ordered GaSe0.5S0.5, sheet / HSE06@PBE / computed E_g (direct) 2.937 eV
PtHfSe4 (P2/m, no. 10), uniaxial [001] strain of +0.5% / PBE+rVV10L (remark: doubtful: the gap is so narrow that the bands may be crossed or inverted) / computed E_g (direct) 0.544 eV
InGaAl2Sb4 (Cm) / GW (G0W0@PBEsol) / computed E_g (direct) 0.944 eV
ordered Si0.5Ge0.5 (P-6m2, no. 187), -1% (10-10) biaxial strain / GW (G0W0@PBE) / computed E_g (direct) 1.019 eV